First-principles data

## Hg3ZnSe2Te2 (Amm2)
r2SCAN+D3(BJ)-ATM results
E_form: -0.30 eV/atom

## ordered Na₀.₅Li₁.₅Te (P4̄m2)
DFT-PBEsol results
volume per atom: 24.8 Å^3/atom